Computed values

compound & symmetry & case & method & remark & cell length a [angstrom] & lattice parameter c [angstrom] \\
\hline
Mg9InGa2 & P4/mmm & Ge_Ga, 25% Ge substitution & DFT (r2SCAN) & doubtful: the k-mesh, or the interpolation on it, may be too coarse & 4.382 & 12.95 \\